DFT results

formula	case	functional	remark	initial-state In 1s core-level binding energy shift relative to the In average in the defect-free film [eV]	In 1s BE shift (initial state only, same atom, defective minus pristine) [eV]
amorphous InGaZnO4 of low density (4.75 g/cm³)	In atom (bonded to 5 O; 3.75 Å from the defect) at an O vacancy (charge 0; the missing O was bonded to 2 Ga and 1 Zn; nearest metals Ga at 2.1 Å, Ga at 2.4 Å, Zn at 2.6 Å, In at 3.6 Å and In at 3.6 Å)	DFT-r2SCAN	not checked against measurements; a learned potential made the glass; with the core hole its sign may differ	0.39	0.05